| crystal | space group | method | computed band gap [eV] |
|---|---|---|---|
| Ta2CdBr6 | C2/m | r2SCAN+D3(BJ) | 0.00 |